First-principles data

At the r2SCAN with HSE06 band edges level, a substitutional fluorine impurity at the oxygen site in BaTi4O9 (No. 59) (4e site (0.25, 0.6, 0.94)) (remark: further charges may be stable) shows a transition level above valence band (+1/0) of 3.78 eV and a transition level below conduction band (+1/0) of 0.65 eV. At the DD-RSH-CAM level, antisite zinc on the sulfur sublattice in MgZn2S3 (No. 44) (4d position, fractional coordinates 0, 0.17, 0.26) (remark: further charges may be stable) shows a transition level above valence band (+2/+1) of 2.55 eV, a transition level below conduction band (+2/+1) of 1.97 eV, a transition level above valence band (+1/0) of 2.85 eV, a transition level below conduction band (+1/0) of 1.67 eV, a transition level above valence band (0/-1) of 3.93 eV and a transition level below conduction band (0/-1) of 0.59 eV. At the r2SCAN+rVV10 with HSE06 band edges level, interstitial Dy in DyPSe3S (P-1) (remark: further charges may be stable; 4f levels left out) shows a transition level above valence band (+3/+1) of 0.62 eV, a transition level below conduction band (+3/+1) of 1.50 eV, a transition level above valence band (+1/0) of 1.80 eV and a transition level below conduction band (+1/0) of 0.33 eV. At the HSE06 level, a substitutional chlorine impurity at the oxygen site in CuNbO3 (No. 12) (on the 4i (0.32, 0, 0.98) site) (remark: further charges may be stable) shows a transition level above valence band (+1/0) of 1.54 eV and a transition level below conduction band (+1/0) of 0.67 eV. At the HSE06 level, a sulfur vacancy in SrLaAuSe2S (No. 63) (remark: further charges may be stable) shows a transition level above valence band (+2/0) of 0.56 eV, a transition level below conduction band (+2/0) of 1.53 eV, a transition level above valence band (0/-2) of 2.01 eV and a transition level below conduction band (0/-2) of 0.08 eV. According to r²SCAN, a defect pair of a substitutional silicon impurity at the yttrium site and a substitutional silicon impurity at the yttrium site in cubic Y2O3 (No. 206) (remark: the host may rearrange around Si_Y–Si_Y(0)) has a transition level above valence band (+2/0) of 3.76 eV. At the r2SCAN+rVV10 with HSE06 band edges level, Mg on Cu's site in Cu2ZnGeTe4 (I-4) (site 2c at 0 0.5 0.25) shows a transition level above valence band (+1/0) of 0.53 eV and a transition level below conduction band (+1/0) of 0.01 eV. According to DD-RSH-CAM, interstitial H in Ba2In5P5 (Pnma) has a transition level above valence band (+1/-1) of 0.19 eV and a transition level below conduction band (+1/-1) of 0.64 eV. According to HSE06, antisite magnesium on the scandium sublattice in MgScGaO4 (No. 74) (remark: further charges may be stable) has a transition level above valence band (0/-1) of 0.71 eV and a transition level below conduction band (0/-1) of 4.07 eV. According to DD-RSH-CAM, the lanthanum self-interstitial in La2MoO6 (No. 142) has a transition level above valence band (+3/0) of 3.39 eV and a transition level below conduction band (+3/0) of 1.75 eV. According to r2SCAN+rVV10 with HSE06 band edges, antisite strontium on the indium sublattice in Sr3In2P4 (No. 58) has a transition level above valence band (0/-1) of 0.02 eV and a transition level below conduction band (0/-1) of 1.31 eV. According to DD-RSH-CAM, a substitutional phosphorus impurity at the silicon site in X1-Lu2SiO5 has a transition level above valence band (+1/-1) of 6.42 eV and a transition level below conduction band (+1/-1) of 1.58 eV.